DFT results

compound & symmetry & theory & bulk modulus [GPa] \\
\hline
Sc$_2$TeSe & P6$_3$/mmc, hexagonal & PBEsol & 82 \\